DFT results

B2H6 adsorbed on the clean GaN(10-10) surface, 1.01 intact molecules per nm²
functional: rev-vdW-DF2//r2SCAN+rVV10
remark: not checked against measurements; at best metastable, as a reacted form is lower in r2SCAN+rVV10
adsorption energy (negative if bound): -0.61 eV

adsorbed cyclo-CH2CH2CH2CHCH on the (100) surface of iridium
functional: RPBE//rev-vdW-DF2
remark: the same calculation in rev-vdW-DF2 missed its lab check
adsorption energy (negative if bound): -0.53 eV
formation energy (against CH4(g) and H2(g)): 4.85 eV

AlH3(N(CH3)3) adsorbed on Ru(0001) precovered with 2.5 acac per nm², 1.59 nm² cell, acac: acetylacetonate
functional: rev-vdW-DF2
remark: this method missed its lab check on clean surfaces
adsorption energy (negative if bound): -3.25 eV